{"formula": "carbon at the coincidence-lattice interface of iridium (111) with the aluminum-terminated (0001) face of α-phase Al₂O₃", "case": "solute at its lowest-energy site, one per 0.77 nm², with Al₂O₃ strained -1.1% and -1.1% to fit a 3:1 surface-cell match at 30° rotation", "xc": "DFT-r2SCAN", "remark": "an idealized interface, with no sites tried inside the Al2O3", "shortest C-Ir distance from the solute [Å]": 1.83, "Bader charge of the C solute [e]": -0.47, "Voronoi volume V_V of solute C [Å^3]": 10.1}
{"formula": "OH-terminated α-cristobalite SiO₂(101) bearing 4.9 single Si–OH groups per square nanometer", "case": "Zr atom (in C9H24N3Zr; bonded to 3 N, and to 2 O of the surface) of the adsorbed product of the step O-H* + Zr(NEtMe)4 → O-Zr(NEtMe)3* + HNEtMe, areal coverage of 0.61 per square nanometer", "xc": "PBEsol ΔSCF on r2SCAN+rVV10 geometries", "remark": "not checked against measurements; the product may have lower forms; less sure for a transition metal in a compound", "core-level Zr 3d5/2 binding-energy shift (relative to Zr bonded to 4 N in gaseous Zr(NEtMe)4) [eV]": 0.86}